DFT results

Compound	Symmetry	Case	Method	Remark	Result
trigonal ordered Ga0.5Al0.5Te0.375Se0.125S0.5	#156	-	rev-vdW-DF2	-	V/N 25.6 Å³/atom
triclinic Lu4Sc2RhO12	#1	-	DFT (r2SCAN)	-	theoretical energy gap 0.36 eV
rhombohedral InBPAs	#160	-	hybrid DFT (HSE06)	doubtful: it includes the strain energy of another functional's geometry	ΔEf 0.01 eV/atom
tetragonal Mo5Ru	#123	-	RPA@r2SCAN	-	ΔEf 0.10 eV/atom
tetragonal La2MnZnAs2S2	#115	-	TPSS	-	maximum local spin moment 3.800 μB
trigonal Co2Cu3In5	#156	-	DFT (PBEsol)	doubtful	density of states within about 0.2 eV of the Fermi energy 0.619 states/eV per atom; spin polarization ratio near the Fermi energy -23.09 %; maximum local spin moment 0.841 μB
tetragonal ordered In0.2Al0.8P0.2Sb0.8	#82	-	GW (G0W0@HSE06)	-	theoretical minimum direct band gap 2.159 eV
tetragonal Ni8Li3ZnGe4	#139	-	hybrid DFT (HSE06)	-	density of states within about 0.4 eV of the Fermi energy 0.308 states/eV per atom
monoclinic Ag2SbGaTe4	#5	-	DFT (r2SCAN)	doubtful	effective mass of electrons 0.34 m_0
trigonal Fe3Co4Sn2	#164	-	EV93	-	magnetic moment 1.51 Bohr magnetons per atom
trigonal ordered Mg0.125Cd0.5Zn0.375Te	#156	-	PBEsol+D3(BJ)	doubtful: it includes the strain energy of another functional's geometry	ΔEf -0.31 eV/atom
Pb4CdS2Te3	Cm	at 1 GPa	DFT (PBEsol)	doubtful: the gap is so narrow that the bands may be inverted	directionally averaged hole effective mass (harmonic mean) 0.185 m_0
monoclinic AgFeBr2I2	#5	-	DFT (PBEsol)	-	V/N 34.0 Å³/atom
rhombohedral In2B3NSb4	#160	-	DFT (PBEsol)	-	density of states within about 0.2 eV of the Fermi energy 0.277 states/eV per atom
trigonal ordered Mg0.5Hg0.25Cd0.25Se	#156	-	hybrid DFT (HSE06)	-	theoretical energy gap 1.53 eV
orthorhombic ordered CuScSe1.75S0.25	#44	cell parameters taken from Cu4In4Se7S	hybrid DFT (HSE06)	-	theoretical minimum direct band gap 2.384 eV
K2CdGe	Cmcm	at 2 GPa	DFT (r2SCAN)	doubtful: the gap is so narrow that the bands may be crossed or inverted	theoretical minimum direct band gap 0.403 eV
orthorhombic hafnium diarsenide	#62	-	MACE-MPA-0 (machine-learned potential)	-	V/N 18.8 Å³/atom
Mg3Y3RhAgZn	P-6	-	DFT (r2SCAN)	-	density ρ 5.088 g/cm³; mean nearest-neighbour distance 2.829 angstrom; a-axis lattice constant 7.766 angstrom; c-axis lattice parameter 3.848 angstrom; average Zn-site bond length (6 nearest neighbors) 2.727 angstrom
monoclinic Ti4CoNiAl5	#6	-2% isotropic strain within the (010) plane	TM	-	density of states within about 0.4 eV of the Fermi energy 0.584 states/eV per atom
rhombohedral Cu2Pb3Se3Te2	#166	-	DFT (PBEsol)	-	ΔEf -0.15 eV/atom
Pb3ZnSSe3	Amm2	-	evGW0@r2SCAN	-	theoretical minimum direct band gap 1.032 eV
MoRu4Co3	Cmm2	at 1.5 GPa	DFT (PBEsol)	-	magnetic moment 0.17 Bohr magnetons per atom
Li8Pb	I4/mmm	-	DFT (r2SCAN)	-	theoretical energy gap 0.00 eV
monoclinic FeMnPtPd2Ni3	#6	4.5 GPa	PET-OMat-S (machine-learned potential)	-	V/N 12.7 Å³/atom
triclinic C7H7ClO4	#2	+3% isotropic strain within the (010) plane	DFT-LDA	-	theoretical energy gap 2.77 eV
tetragonal Ti2Mo2AgCu5	#99	-	PET-OMat-S (machine-learned potential)	-	V/N 14.3 Å³/atom
OsHBr2Cl4	C2/m	-1% biaxial strain in the (100) plane	DFT-LDA	-	maximum local spin moment 1.619 μB
tetragonal NbCrW	#115	-	PET-OMat-S (machine-learned potential)	without LO-TO splitting	highest Γ-point phonon frequency 354 1/cm
monoclinic ordered ZnSe0.2Te0.8	#8	ε_[001] = +1%, uniaxial	hybrid DFT (HSE06)	-	theoretical energy gap 2.06 eV
monoclinic ordered Hf0.5Ti0.5S1.5Se0.5	#8	-	HSE06+D3	-	theoretical energy gap 0.94 eV
monoclinic Lu2NbVO8	#5	4.5 GPa	LMBJ	-	theoretical minimum direct band gap 3.535 eV